Calculated properties

r²SCAN+rVV10 predicts that a single Ti adatom on W(100) (remark: the slab's magnetism may be an artefact) has a distance to the nearest W atom (at its lowest site) of 2.62 Å, a height above the clean surface's outermost atom (at its lowest site) of 1.48 Å, a Bader charge (at its lowest site) of 0.72 e and a magnitude of its Hirshfeld spin moment (at its lowest site) of 0.54 μB.